Calculated properties

zinc-blende Si0.5Ge0.5 (space group No. 216), point defect Ag_{Si}, an ordered alloy, charge +1, spin 1, about Cs symmetry, nucleus: Ag with 4 Ge at 2.52 to 2.58 Å, part of the defect, 2.52 Å from the atom with the most spin by PBEsol on HSE06 geometries (remark: transition-metal guests' couplings missed their lab check; the orbital term is left out, and may be large) => axial ¹⁰⁷Ag hyperfine coupling b (A∥ = a + 2b) 5.44 MHz